Calculated properties

DFT (r2SCAN) run on molybdenum phosphide [P6̄m2], unsupported Ø 0.96 nm nanowire with [0001] axial orientation, made, 16 atoms per unit cell, composition Mo₈P₈, T = 300 K, transport along the wire axis, projected onto atomic spheres (remark: magnetic here, unlike the bulk, perhaps spuriously; functionals differ widely on its moments) finished: share of the ballistic conductance (on the undercoordinated atoms) = 65.0 %
DFT (r2SCAN) run on a-In₂O₃, O atom (bonded to 4 In; 3.26 Å from the defect) (the higher in shift of 2 such) at an O vacancy (charge +2; the missing O was bonded to 4 In; nearest metals In at 2.2 Å, In at 2.5 Å, In at 2.9 Å, In at 3.0 Å and In at 3.6 Å) (remark: not checked against measurements; a learned potential made the glass; without the cell's charged background, about 0.2 eV higher per unit of positive charge; with the core hole its sign may differ) finished: initial-state O 1s binding-energy shift (relative to its element's mean in the defect-free film) = 0.23 eV, initial-state O 1s binding-energy shift (relative to the same atom without the defect) = -0.02 eV